With HSE, we obtain for Ca2InN (calcium indium nitride) (Cmcm) (r2SCAN-optimized geometry with lattice parameters a < c < b) a product ρλ of resistivity and mean free path (constant mean free path, along a) of 19.4 ×10⁻¹⁶ Ω m², a product ρλ of resistivity and mean free path (constant mean free path, along b) of 619 ×10⁻¹⁶ Ω m², a product ρλ of resistivity and mean free path (constant mean free path, along c) of 35.0 ×10⁻¹⁶ Ω m² and a product ρλ of resistivity and mean free path (constant mean free path, from the conductivity's mean over directions) of 36.7 ×10⁻¹⁶ Ω m².

Calculations on intermetallic HfCd (P4/nmm) (geometry optimized at the r²SCAN level) with r2SCAN + SOC yield a product ρλ of resistivity and mean free path (constant mean free path, along a) of 14.4 ×10⁻¹⁶ Ω m², a product ρλ of resistivity and mean free path (constant mean free path, along c) of 18.8 ×10⁻¹⁶ Ω m² and a product ρλ of resistivity and mean free path (constant mean free path, from the conductivity's mean over directions) of 15.6 ×10⁻¹⁶ Ω m².